Simulation summary

Formula & Symmetry & Case & Method & Remark & Result \\
\hline
ScSiSe₃ & R3̄ & CB electrons & HSE06 + SOC & - & thermopower S with 1e+18 carriers/cm³ at 600 K -680 μV K⁻¹; thermopower S with 1e+19 carriers/cm³ at 600 K -482 μV K⁻¹; thermopower S with 1e+20 carriers/cm³ at 600 K -284 μV K⁻¹; thermopower S with 1e+21 carriers/cm³ at 600 K -104 μV K⁻¹ \\
AgIn3P2Se2 & P-4m2 & holes & HSE06 + SOC & - & thermopower S with 1e+18 carriers/cm³ at 600 K 640 μV K⁻¹; thermopower S with 1e+19 carriers/cm³ at 600 K 443 μV K⁻¹; thermopower S with 1e+20 carriers/cm³ at 600 K 257 μV K⁻¹; thermopower S with 1e+21 carriers/cm³ at 600 K 109 μV K⁻¹ \\
beta-HfMo2O8 & C2/c & holes & r²SCAN + SOC & - & thermopower S with 1e+18 carriers/cm³ at 600 K 810 μV K⁻¹; thermopower S with 1e+19 carriers/cm³ at 600 K 611 μV K⁻¹; thermopower S with 1e+20 carriers/cm³ at 600 K 413 μV K⁻¹; thermopower S with 1e+21 carriers/cm³ at 600 K 218 μV K⁻¹ \\
InSnTe & R-3m & holes & HSE06 + SOC & - & thermopower S with 1e+18 carriers/cm³ at 600 K 152 μV K⁻¹; thermopower S with 1e+19 carriers/cm³ at 600 K 245 μV K⁻¹; thermopower S with 1e+20 carriers/cm³ at 600 K 108 μV K⁻¹ \\
BaMoO₄ & I4₁/amd & CB electrons & r²SCAN + SOC & - & thermopower S with 1e+18 carriers/cm³ at 600 K -601 μV K⁻¹; thermopower S with 1e+19 carriers/cm³ at 600 K -403 μV K⁻¹; thermopower S with 1e+20 carriers/cm³ at 600 K -213 μV K⁻¹; thermopower S with 1e+21 carriers/cm³ at 600 K -68 μV K⁻¹ \\
SrAl₄Sb₂O₁₂ & I4/m & holes & HSE06 + SOC & - & thermopower S with 1e+18 carriers/cm³ at 600 K 651 μV K⁻¹; thermopower S with 1e+19 carriers/cm³ at 600 K 453 μV K⁻¹; thermopower S with 1e+20 carriers/cm³ at 600 K 258 μV K⁻¹; thermopower S with 1e+21 carriers/cm³ at 600 K 84 μV K⁻¹ \\
Zr₂Pd₂AlBi & I4̄2d & CB electrons & r²SCAN + SOC & The undoped crystal's own electrons and holes change the coefficient by 10 μV/K or more up to 10¹⁸ per cm³ at 600 K and up to 10¹⁹ at 900 K, and the second set's often at heavier doping and lower temperature too. Those values hang on the gap, and on giving electrons and holes the same relaxation time. HSE06 gives these bands a gap of 0.68 eV & thermopower S with 1e+18 carriers/cm³ at 600 K -455 μV K⁻¹; thermopower S with 1e+19 carriers/cm³ at 600 K -434 μV K⁻¹; thermopower S with 1e+20 carriers/cm³ at 600 K -250 μV K⁻¹; thermopower S with 1e+21 carriers/cm³ at 600 K -94 μV K⁻¹ \\
Zr₃Pd₄Bi₂Sb₂ & I4̄2m & CB electrons & r²SCAN + SOC & The undoped crystal's own electrons and holes change the coefficient by 10 μV/K or more up to 10¹⁸ per cm³ at 600 K and up to 10¹⁹ at 900 K, and the second set's often at heavier doping and lower temperature too. Those values hang on the gap, and on giving electrons and holes the same relaxation time. HSE06 gives these bands a gap of 0.78 eV & thermopower S with 1e+18 carriers/cm³ at 600 K -596 μV K⁻¹; thermopower S with 1e+19 carriers/cm³ at 600 K -452 μV K⁻¹; thermopower S with 1e+20 carriers/cm³ at 600 K -266 μV K⁻¹; thermopower S with 1e+21 carriers/cm³ at 600 K -109 μV K⁻¹ \\
SrSeO₃ & P2₁/m & holes & r²SCAN + SOC & - & thermopower S with 1e+18 carriers/cm³ at 600 K 752 μV K⁻¹; thermopower S with 1e+19 carriers/cm³ at 600 K 554 μV K⁻¹; thermopower S with 1e+20 carriers/cm³ at 600 K 356 μV K⁻¹; thermopower S with 1e+21 carriers/cm³ at 600 K 166 μV K⁻¹ \\
ZnAl4As4Se & R3m & holes & r²SCAN + SOC & - & thermopower S with 1e+18 carriers/cm³ at 600 K 554 μV K⁻¹; thermopower S with 1e+19 carriers/cm³ at 600 K 359 μV K⁻¹; thermopower S with 1e+20 carriers/cm³ at 600 K 187 μV K⁻¹; thermopower S with 1e+21 carriers/cm³ at 600 K 80 μV K⁻¹ \\
BiMgVO₅ & P2₁/c & CB electrons & r²SCAN + SOC & The electrons are so heavy that they may hop rather than move in bands, which the calculation assumes & thermopower S with 1e+18 carriers/cm³ at 600 K -771 μV K⁻¹; thermopower S with 1e+19 carriers/cm³ at 600 K -573 μV K⁻¹; thermopower S with 1e+20 carriers/cm³ at 600 K -374 μV K⁻¹; thermopower S with 1e+21 carriers/cm³ at 600 K -174 μV K⁻¹ \\
Y₄N₂Te₂Se & C2/m & holes & HSE06 + SOC & - & thermopower S with 1e+18 carriers/cm³ at 600 K 578 μV K⁻¹; thermopower S with 1e+19 carriers/cm³ at 600 K 381 μV K⁻¹; thermopower S with 1e+20 carriers/cm³ at 600 K 192 μV K⁻¹; thermopower S with 1e+21 carriers/cm³ at 600 K 49 μV K⁻¹ \\
In₂SiTe₆ & C2/c & holes & HSE06 + SOC & - & thermopower S with 1e+18 carriers/cm³ at 600 K 696 μV K⁻¹; thermopower S with 1e+19 carriers/cm³ at 600 K 498 μV K⁻¹; thermopower S with 1e+20 carriers/cm³ at 600 K 300 μV K⁻¹; thermopower S with 1e+21 carriers/cm³ at 600 K 103 μV K⁻¹ \\
KLa₂NbO₆ & C2/m & holes & r²SCAN + SOC & The holes are so heavy that they may hop rather than move in bands, which the calculation assumes & thermopower S with 1e+18 carriers/cm³ at 600 K 818 μV K⁻¹; thermopower S with 1e+19 carriers/cm³ at 600 K 620 μV K⁻¹; thermopower S with 1e+20 carriers/cm³ at 600 K 422 μV K⁻¹; thermopower S with 1e+21 carriers/cm³ at 600 K 222 μV K⁻¹ \\
Ti₂TeSe₆ & C2/m & CB electrons & HSE06 + SOC & - & thermopower S with 1e+18 carriers/cm³ at 600 K -47 μV K⁻¹; thermopower S with 1e+19 carriers/cm³ at 600 K -405 μV K⁻¹; thermopower S with 1e+20 carriers/cm³ at 600 K -291 μV K⁻¹; thermopower S with 1e+21 carriers/cm³ at 600 K -140 μV K⁻¹ \\
AgAlSiTe₄ & I4̄ & holes & r²SCAN + SOC & - & thermopower S with 1e+18 carriers/cm³ at 600 K 603 μV K⁻¹; thermopower S with 1e+19 carriers/cm³ at 600 K 409 μV K⁻¹; thermopower S with 1e+20 carriers/cm³ at 600 K 240 μV K⁻¹; thermopower S with 1e+21 carriers/cm³ at 600 K 114 μV K⁻¹ \\